DFT-PBEsol gives trigonal CdZnSSe (11-20) (P3m1) (t<sub>film</sub> = 8.1 Å) an IP of 5.99 eV.
DFT-PBEsol predicts that orthorhombic SnPtTe<sub>4</sub> (1 1 0) (Imma) (t<sub>film</sub> = 11.4 Å) has a γ<sub>surf</sub> of 0.33 J/m².
DFT (LDA) gives a substitutional Mn impurity at the Si site (site 3 of 3) in trigonal Sn<sub>2</sub>Ge<sub>3</sub>Si<sub>3</sub> (P3m1) (site fraction 1/12) (remark: doubtful: the moment doesn't fit the electron count, so bands are partly filled on this k-mesh) a total spin magnetic moment of the cell of 3.444 μB and a largest local spin magnetic moment μ<sub>spin</sub> of 3.064 μB.
DFT (LDA) predicts that a (001)-oriented film of Cu<sub>2</sub>S (thickness of about 8 Å, with substitution of the outermost Cu by Au) has a calculated lowest direct bandgap of 0.818 eV.
DFT (LDA) gives cubic FeGa (1 1 0) (Pm-3m) (t<sub>film</sub> = 10.2 Å) (remark: doubtful) a density of states within about 0.2 eV of the Fermi energy of 1.139 states/eV per atom, a spin polarization P close to the Fermi level of -44.31 % and a largest local spin magnetic moment μ<sub>spin</sub> of 1.988 μB.
DFT-r2SCAN gives rhombohedral RuCoNi<sub>2</sub>Si<sub>8</sub> (R-3m) a density of states within about 0.4 eV of the Fermi energy of 0.241 states/eV per atom.
mBJ predicts that a substitutional Sn impurity at the P site in cristobalite-type BPO<sub>4</sub> (I-4) (site fraction 1/5) has a total spin magnetic moment of the cell of 1 μB and a largest local spin magnetic moment μ<sub>spin</sub> of 0.210 μB.
WC gives a two-dimensional (2D) nanosheet of Pb<sub>2</sub>SSe (remark: doubtful) a conduction band minimum below the vacuum level of 3.05 eV.
DFT-PBE gives a substitutional Sb impurity at the Ge site in trigonal Si<sub>2</sub>CGe (P3m1) (site fraction 1/9) a density of states within about 0.4 eV of the Fermi energy of 0.213 states/eV per atom.
EAM (force field) gives orthorhombic Fe<sub>5</sub>Ni (0 1 0) (Cmmm) (t<sub>film</sub> = 5.9 Å) a γ<sub>surf</sub> of 1.49 J/m².
DFT-PBEsol gives a two-dimensional (2D) nanosheet of PbSi<sub>3</sub>C<sub>3</sub>Sn (remark: doubtful) a density of states within about 0.4 eV of the Fermi energy of 0.213 states/eV per atom.
DFT-HSE06 gives Li4Cl3Br (R-3m) a calculated lowest direct bandgap of 6.321 eV.
DFT-PBE gives monoclinic ScGaO<sub>3</sub> (Cm) an a of 12.01 Å, a lattice constant b of 3.130 Å and a lattice parameter c of 6.448 Å.
DFT-r2SCAN gives orthorhombic NbMo<sub>2</sub> (1 0 0) (Fmmm) (t<sub>film</sub> = 4.8 Å) an E<sub>vac</sub> − E<sub>F</sub> of 3.62 eV.
DFT-PBEsol predicts that a substitutional Sn impurity at the Sb site (next to 1 Al and 3 In) in trigonal In<sub>2</sub>AlAsSb<sub>2</sub> (P3m1) (site fraction 1/8) has a density of states within about 0.4 eV of the Fermi energy of 0.133 states/eV per atom.
DFT-PBE gives the (11-20) surface of In2AsSb (P3m1) (9.0 Å film) a γ<sub>surf</sub> of 0.30 J/m².
DFT-PBEsol predicts that N substituting for C (site 1 of 2) in 4H-SiC (P63mc) (under -1.6% of biaxial strain in the (0001) plane, 1 in 16) has a substitution energy E<sub>sub</sub> of -0.34 eV.
rev-vdW-DF2 predicts that tetragonal FeSe (P4/nmm) (remark: doubtful: a missing or small moment may come from starting with too little spin, or none) has a density of states within about 0.4 eV of the Fermi energy of 0.801 states/eV per atom.
PET-MAD-S 1.6 (machine-learned potential) predicts that β-HgS (1 1 0) (t<sub>film</sub> = 6.2 Å) has a γ<sub>surf</sub> of 0.28 J/m².
In experiments on TiO2 (P42/mnm), the band gap is 3.03 eV (rutile, direct forbidden). PBE0+D3(BJ) gives rutile (TiO<sub>2</sub>) a calculated widest band gap in the vicinity of the Fermi level of 4.097 eV and a calculated occupied-unoccupied gap of 4.097 eV.
DFT (LDA) predicts that a neutral Mo vacancy in a sheet of MoS2 (under +1.5% of biaxial strain in its plane, 36-atom cell) has an IP of 5.87 eV.
In experiments on CaSeO4 (phase not stated), the formation enthalpy is -1120 kJ/mol. DFT-PBEsol gives CaSeO4 (I41/a) a formation energy of -1.70 eV per atom.
DFT-PBEsol predicts that hexagonal ReFe<sub>3</sub> (0001) (P6<sub>3</sub>/mmc) (t<sub>film</sub> = 8.0 Å) (remark: doubtful) has a nearest-neighbor distance averaged over all atoms of 2.404 Å, a geometric slab thickness excluding atomic radii of 5.905 Å and a closest atom–atom distance of 2.403 Å.
DFT-PBEsol predicts that a neutral missing Sn atom (6-fold site) in hexagonal Pt<sub>2</sub>Sn<sub>3</sub> (P6<sub>3</sub>/mmc) (30-atom cell, Pt-rich growth conditions) has an E<sub>f</sub> of 1.28 eV.
DFT-PBEsol predicts that monoclinic Cd<sub>3</sub>S<sub>2</sub>Se (C2/m) has a volume of 20.7 Å^3/atom.
DFT-PBE predicts that Bi substituting for Ti in PbLa2TiO6 (R-3) (1 in 4) has an a of 6.183 Å, a lattice parameter c of 14.59 Å, a mean distance between the dopant and its 6 nearest neighbours of 2.237 Å and a change in average atomic volume of 4.603 %.
revPBE predicts that Zr substituting for Sc (site 2 of 2) in LaSc2BiO6 (R3) (25% Zr) has a calculated widest band gap in the vicinity of the Fermi level of 1.823 eV and a calculated occupied-unoccupied gap of 0.029 eV.
DFT-PBEsol predicts that monoclinic GaAlNP (Cm) has a bulk modulus K of 118 GPa.
DFT-PBE predicts that a neutral missing Be atom (site 1 of 3) in monoclinic Be<sub>3</sub>Cu (C2/m) (periodic cell with 24 atoms) has a density of states within about 0.4 eV of the Fermi energy of 0.179 states/eV per atom.
optB86b-vdW gives a neutral missing Sc atom in rhombohedral ScCl<sub>3</sub> (R-3) (32-atom supercell at +1.5% (0001) epitaxial strain) a calculated widest band gap in the vicinity of the Fermi level of 2.559 eV and a calculated occupied-unoccupied gap of 0.823 eV.
DFT-PBEsol gives the (1 0 0) face of rammelsbergite (NiAs<sub>2</sub>) (t<sub>film</sub> = 4.7 Å) an E<sub>vac</sub> − E<sub>F</sub> of 4.80 eV.
DFT-PBEsol predicts that a neutral Ca antisite on the Mg site (site 2 of 2) in rhombohedral CaMg<sub>4</sub>O<sub>5</sub> (R-3m) (vs. pure elements, 40 atoms/cell) has an E<sub>f</sub> of 0.18 eV.